Calculated properties

- HfN (Fm-3m), ruthenium impurity atoms dissolved, rich limits set by the pure elements or spontaneous vacancies, ignoring other compounds: optB86b-vdW on r2SCAN geometries (remark: the same calculation in r2SCAN missed its lab check; this route is in doubt) activation energy for Hf-vacancy-mediated diffusion at equilibrium under Hf-rich conditions, referenced to the most stable site 4.49 eV, equilibrium activation energy for diffusion by the Hf vacancy mechanism, relative to its most stable site (N-rich limit) 2.72 eV
- theta-Al<sub>2</sub>O<sub>3</sub>, aluminum vacancy defect, charge -2, spin 1/2, on the Al site with 4 O at a mean 1.77 Å, about Cs symmetry, nucleus: O with 2 Al at 1.89 to 1.90 Å, with the most spin: hybrid DFT (HSE06) p-orbital spin population in the atom's PAW sphere 0.712 electrons
- Y substituting for Hf paired with an O vacancy at the 180° domain wall on (010) in polar orthorhombic (Pca2₁) HfO<sub>2</sub>, with the tetragonal pattern reversed and the polar layers in register, which is locally Pbca, charge +1, defect at (0, 0, 0) and (-0.25, -0.25, -0.25) of the non-polar parent's cell, 3-fold O site, one defect per 53 Å² of wall, wall moving with oxygen crossing the cation plane: LDA on r2SCAN+rVV10 geometries (remark: not checked against measurements) domain-wall motion barrier without the defect, for the same wall area 0.840 eV
- Ge–Si bond cleavage in GeH(GeH<sub>3</sub>)<sub>2</sub>-SiH<sub>3</sub> (a cluster model of SiGe) by HF<sub>2</sub>⁻ in aqueous solution, 3 further explicit waters, etchant at 1 mol/L, an alternative to the lowest path found, direct path with no adduct: ωB97M-V/SMD//B3LYP-D4 (remark: this method missed its lab check; ωB97M-V's barriers for Ge and SiGe are far above those from measured etch rates) activation free energy at 25 °C (largest rise from the reactants or any earlier minimum) 185.4 kJ mol⁻¹
- ZrCp(NMe2)3 adsorbed on Si(100)-(2×1), with one NH2 and one H on each dimer, and every NH2 on the same side of the row, coverage 0.85 per nm², intact: rev-vdW-DF2//r2SCAN+rVV10 (remark: not checked against measurements) ΔE<sub>ads</sub> (negative means binding) -0.66 eV
- hcp Ru(0001) / R-3m CaSi2(11-20) junction, listed from the bottom up, matched at 32:3 surface cells, strained by up to 1.1%, each crystal's close-packed rows turned from the last one's by 16°: DFT (r2SCAN) (remark: an idealized interface; a lower structure may exist) net sheet charge density of the lower Ru (Bader partitioning) -4.1 e/nm², net Bader charge per unit area on the top CaSi<sub>2</sub> 4.1 e/nm²
- Co(0001) with 1.2 I/nm² on the terrace, etch step *Co + *I → CoI(g) (the Co is an adatom, and takes I from the terrace), 0.84 nm² cell: r2SCAN+rVV10 (remark: not checked against measurements; the open-shell product is less sure) reaction energy to the separated products 4.16 eV, product desorption energy 4.13 eV
- gas-phase ion-pair dissociation e⁻ + RhOI<sub>2</sub> → RhI<sub>2</sub>⁺ (rearranged) + O⁻ + e⁻: PBE0-D3(BJ)//ωB97X-D3(BJ) (remark: not checked against measurements) thermodynamic energy threshold E<sub>thr</sub> at 0 K 10.96 eV
- m-HfO<sub>2</sub>, substitutional phosphorus on the oxygen site, on the O site with 3 Hf neighbours at a mean 2.08 Å, net spin 0 μB at charge +3 and 1 μB at charge +2, in a metastable form at charge +3: r2SCAN + one-dimensional multiphonon theory with HSE06 coupling (remark: it has rearranged away from the named sites; one charge is never the lowest (negative U); one vibration describes it poorly; the host also self-traps holes; the repulsion is overstated; such values missed their lab check badly, and real capture can be far faster) direct NMP hole capture cross section, 300 K, charge state +2 1.4e-20 cm²
- perovskite SrTiO3, (111) film at +2% biaxial strain, space group Cc, pseudocubic axes a ≤ b ≤ c: DFT-PBEsol (remark: the same calculation in PBEsol on the r2SCAN+rVV10 structure missed its lab check; functionals give different space groups) clamped-ion permittivity ε<sub>∞</sub>,a 5.82, electronic dielectric constant ε<sub>∞</sub> along b 5.95, clamped-ion dielectric constant in the c direction 5.93
- reaction Ni(iPr-dad)2(g) + Si2H6(g) → NiSi2(s) + 4 CH3C(CH2)NH2(g) + 2 C2H4(g) + H2(g), iPr-dad: 1,4-diisopropyl-1,4-diazabutadiene: ωB97M(2) with measured sublimation enthalpies and rev-vdW-DF2's formation energy of the solid (remark: the same calculation in ωB97M-V missed its lab check) reaction enthalpy at 298 K 0.17 eV
- perovskite-type BaTiO<sub>3</sub>, (001) film at -3% biaxial strain, space group P4mm, pseudocubic axes a ≤ b, single domain at 0 K and fixed strain: r2SCAN+rVV10 with PBEsol's Born charges and ε∞ (remark: this method missed its lab check; the cell is polar, so this may be a frozen ferroelectric's response; r2SCAN+rVV10 missed a lab check of how strain shifts anatase's soft mode) out-of-plane polarization change ΔP<sub>⊥</sub> under a field of 1 MV/cm applied in the softer sense 1.59 μC/cm2, out-of-plane energy storage density at 1 MV/cm (softer polarity) 0.80 J/cm³
- the gas-phase reaction TeH(OSiMe3) → TeH + OSiMe3: ωB97M-V//PBE0-D3(BJ) (remark: not checked against measurements; spin-orbit coupling is treated only roughly) bond-breaking enthalpy at 298 K 254.2 kJ mol⁻¹, Gibbs free energy of reaction at 298 K and 1 bar 211 kJ mol⁻¹, Gibbs free energy of reaction at 500 K and 1 bar 180 kJ mol⁻¹, Gibbs free energy of reaction at 700 K and 1 bar 149 kJ mol⁻¹
- AlPdLu (P-62m), averaged over orientations, single crystal with fully diffuse surfaces: RPBE + a Boltzmann size-effect model (remark: not checked against measurements; its bulk resistivity comes from a calculation that missed its lab check; the phonons aren't converged; the lattice has imaginary phonons at 295 K in one or more functionals) resistivity at 295 K for a film thickness of 5 nm 48.0 μΩ cm, resistivity at 295 K for a film thickness of 10 nm 39.7 μΩ cm, resistivity at 295 K for a film thickness of 20 nm 35.6 μΩ cm, resistivity at 295 K for a film thickness of 50 nm 33.3 μΩ cm
- gas-phase CH₄ activation by RhCl(PF₃)₂ through oxidative addition to yield RhH(CH₃)Cl(PF₃)₂: transition-state theory with Eckart tunneling on ωB97M-V//ωB97X-D3(BJ) (remark: this method missed its lab check on rates; part of the path wasn't followed, so the barrier may be higher; may be far slower at low pressure) log10 of the per-collision reaction probability at 100 °C in the high-pressure limit -11.7, log10 of the per-collision reaction probability at 200 °C in the high-pressure limit -10.0, log10 of the per-collision reaction probability at 300 °C in the high-pressure limit -8.9, log10 of the per-collision reaction probability at 400 °C in the high-pressure limit -8.1
- OH-terminated amorphous InGaZnO<sub>4</sub> (6.9 OH/nm²), reaction O-Sn(iPr)(NMe2)2* + H2O → O-Sn(iPr)(NMe2)(OH)* + HNMe2 (co-reactant's ligand exchange; following O-H* + Sn(iPr)(NMe2)3 → O-Sn(iPr)(NMe2)2* + HNMe2; the grafted Sn is bonded to two O of the surface), 1.16 nm² cell: RPBE//r2SCAN+rVV10 (remark: not checked against measurements; one patch of a glass that a learned potential made) adsorption energy before reaction (negative if bound) -0.42 eV, reaction energy ΔE, separated reactants → separated products -0.68 eV, reaction energy at the most stable site found, from separated reactants to separated products -0.68 eV, energy of the adsorbed products relative to the separated reactants, before desorption -0.30 eV, desorption energy of the gaseous product -0.38 eV
- adsorbed HCOOH on Mo(111): detailed balance with unit sticking on rev-vdW-DF2 (remark: this method missed its lab check on binding energies) log10 k<sub>des</sub> (s⁻¹) at 200 °C -1.0, log10 k<sub>des</sub> (s⁻¹) at 300 °C 2.1, log10 k<sub>des</sub> (s⁻¹) at 400 °C 4.3
- AlHCl on the Al-terminated (001) surface of θ-phase CuAl<sub>2</sub>: rev-vdW-DF2 shortest Al(adsorbate)–Al(surface) bond length 2.59 Å, nearest-neighbour H_ads–Al_surf distance 1.74 Å, internal Al-Cl bond length of the adsorbate 2.13 Å, internal Al-H bond length of the adsorbate 1.76 Å
- CH<sub>3</sub>CCHCCH<sub>2</sub>* → CH<sub>3</sub>CCHCCH* + H* on Al/Ir-terminated IrAl(110): r2SCAN+rVV10//rev-vdW-DF2 (remark: not checked against measurements) Δ<sub>r</sub>E for separately adsorbed species -0.51 eV
- clean Si(001)-2×1 with a single Sn atom immediately beneath the site, reaction Si2H6(g) → Si2H5* + H* (dissociative adsorption) at the two atoms of one dimer (bare Si and bare Si), 2.36 nm² cell: transition-state theory on RPBE//r2SCAN+rVV10 (remark: r2SCAN+rVV10 missed its lab check on barriers) log10 of the reaction rate per free site in s⁻¹ from the gas at 1 Torr and 400 °C -0.9, log10 of the reaction rate per free site in s⁻¹ from the gas at 1 Torr and 600 °C -0.3, log10 of the reaction rate per free site in s⁻¹ from the gas at 1 Torr and 800 °C 0.2, log10 of the reaction rate per free site in s⁻¹ from the gas at 1 Torr and 1000 °C 0.5
- CuAu-I ordered GaInAs<sub>2</sub>, silicon–hydrogen defect pair (Si<sub>In</sub>–H<sub>i</sub>), an ordered alloy, in its lowest form at each charge: hybrid DFT (HSE06) (remark: the pair may not be bound; not checked against measurements) (+2/0) charge transition level above the VBM at -1.5% hydrostatic volume change 0.300 eV, (+2/0) charge transition level above the VBM at +1.5% hydrostatic volume change 0.394 eV, CTL (+2/0) referenced to the valence band edge, -2% in-plane biaxial strain on (001) 0.198 eV, CTL (+2/0) referenced to the valence band edge, +2% in-plane biaxial strain on (001) 0.458 eV, CTL (+2/0) from the valence band edge at -1% strain, uniaxial loading along [100] of the tetragonal unit cell, most favourable orientation 0.279 eV, CTL (+2/0) from the valence band edge at +1% strain, uniaxial loading along [100] of the tetragonal unit cell, most favourable orientation 0.355 eV
- loss of one H atom from adsorbed CH<sub>3</sub>C(CH)OH to the Ni(111) surface, leaving CH<sub>2</sub>C(CH)OH* and H*: rev-vdW-DF2 (remark: not checked against measurements) Δ<sub>r</sub>E for separately adsorbed species -0.13 eV
- Al<sub>7</sub>InN<sub>8</sub> (Cm), substitutional erbium on the aluminum site, an ordered alloy, on the 2a site with 4 N neighbours at a mean 1.91 Å, with chemical potentials relative to the elements of 0 eV for Er and 0 eV for Al: r2SCAN with HSE06 band edges (remark: not converged with the cell's size; the guest's 4f shell is frozen; not checked against measurements) formation energy in the +1 charge state with the Fermi level at the valence band maximum 0.51 eV, formation energy in the 0 charge state with the Fermi level at the valence band maximum 0.75 eV, formation energy in the -1 charge state with the Fermi level at the valence band maximum 6.07 eV
- gaseous Si(iBu)F2, name: difluoro(isobutyl)silicon: ωB97M-V//ωB97X-D3(BJ) contribution of silicon 3p atomic orbitals to the molecular orbital that loses an electron on vertical ionization 41 %, contribution of silicon 3s atomic orbitals to the molecular orbital that loses an electron on vertical ionization 21 %, contribution of carbon 2p atomic orbitals to the molecular orbital that loses an electron on vertical ionization 13 %, contribution of fluorine 2p atomic orbitals to the molecular orbital that loses an electron on vertical ionization 11 %, contribution of hydrogen 1s atomic orbitals to the molecular orbital that loses an electron on vertical ionization 5 %, fraction of the orbital vacated by vertical ionization not spanned by the occupied free-atom shells 6 %
- the gas-phase dissociation GeH(SiH3)⁺ (rearranged) → Ge(SiH3)⁺ + H: ωB97M-V//ωB97X-D3(BJ) (remark: not checked against measurements) energy change on dissociation at 0 K 2.40 eV
- α-quartz SiO2 (P3221), As on Si's site next to a vacancy of O, net spin 1 μB at charge 0 and 0 μB at charge -1: HSE06 + one-dimensional multiphonon theory (remark: depends on where the coupling is taken; such values missed their lab check badly, and real capture can be far faster) direct MPE electron capture cross section at 300 K (initial charge 0) 2.1e-15 cm², direct MPE electron capture cross section at 150 K (initial charge 0) 1.5e-15 cm², direct MPE electron capture cross section at 450 K (initial charge 0) 3e-15 cm², C<sub>n</sub> (300 K, direct multiphonon capture, defect charge q = 0 before capture) 3.5e-08 cm³/s, thermal activation energy of σ<sub>n</sub> near 300 K, electron capture at q = 0 0.02 eV
- a 5-layer stack of BN in Ab Bc Cb Ba Ab stacking, sites lettered from the bottom, anions in capitals: rev-vdW-DF2 (remark: not checked against measurements) vdW gap d<sub>vdW</sub> between layers 1 and 2 from the bottom (atomic plane to atomic plane) 3.273 Å, vdW gap d<sub>vdW</sub> between layers 2 and 3 from the bottom (atomic plane to atomic plane) 3.275 Å, vdW gap d<sub>vdW</sub> between layers 3 and 4 from the bottom (atomic plane to atomic plane) 3.259 Å, vdW gap d<sub>vdW</sub> between layers 4 and 5 from the bottom (atomic plane to atomic plane) 3.288 Å
- beta-Si3N4 (P63/m), B on Si's site next to C on N's site, charge +1, spin 1/2, on the N site with 3 Si at a mean 1.73 Å, about C1 symmetry, nucleus: Si with 4 N at 1.70 to 1.91 Å, 2.71 Å from the atom with the most spin: r2SCAN on HSE06 geometries Voronoi atomic spin population ρ 0.011 electrons
- gas-phase reaction HfI4 + HF → HfFI3 + HI: transition-state theory on ωB97M(2)//PBE0-D3(BJ) (remark: not checked against measurements; the barrier from the reactants' complex may be much higher) log10(k′/s⁻¹), with k′ the pseudo-first-order rate constant at 100 Pa co-reactant and 200 °C 1.6, log10(k′/s⁻¹), with k′ the pseudo-first-order rate constant at 100 Pa co-reactant and 300 °C 2.0, log10(k′/s⁻¹), with k′ the pseudo-first-order rate constant at 100 Pa co-reactant and 400 °C 2.2
- dissociative electron ionisation of an isolated GaO(OH) molecule giving neutral Ga(OH), O⁺ and 2 outgoing electrons: ωB97M-V//ωB97X-D3(BJ) (remark: not checked against measurements) thermodynamic energy threshold E<sub>thr</sub> at 0 K 16.82 eV
- V_O in a-In-Ga-Zn-O (In:Ga:Zn = 2:1:1), mean over 3 sites with 2 In + 1 Ga around the O site: hybrid DFT (HSE06) (remark: a learned potential made the glass; not checked against measurements; the RPA puts such levels lower in energy; some of its traps are shallow in r2SCAN, and may ionise in a larger cell) (+2/0) CTL below the CBM 0.14 eV, (+2/0) charge transition level below the conduction band minimum, after any downhill hop in each charge state -0.27 eV, E<sub>c</sub> − E<sub>t</sub>(+2/0), both charges kept at one site 0.14 eV
- amorphous In-Ga oxide (In:Ga = 2:1), In atom (bonded to 5 O at 2.08 to 2.29 Å), defect-free, quenched sample 1: HSE06 on r2SCAN geometries (remark: such values missed their lab check, which had only other elements; a learned potential made the glass) indium-115 quadrupolar coupling C_Q -207 MHz